First-principles data

1. half-monolayer (2×1) phase of O in triply coordinated sites on Mo(110), surface Mo atom (bonded to O and 10 Mo, and to F of the adsorbate; 1.2 Å below the adsorbate-free surface's top heavy atom; one of 2 alike) beside reacted HF (split into F (on Mo) and H (on Mo)), coverage 0.89 per nm²: r2SCAN ΔSCF on r2SCAN+rVV10 geometries (remark: its lab check passed, but had no case like this; other products may be lower) BE(Mo 3d5/2) relative to the Fermi edge with single-line experimental calibration 228.16 eV, Mo 3d5/2 BE shift from the substrate signal 0.26 eV, Mo 3d5/2 core-level shift excluding final-state screening, relative to the same line of the substrate 0.35 eV, final-state component of the Mo 3d5/2 CLS (referenced to the substrate line) -0.09 eV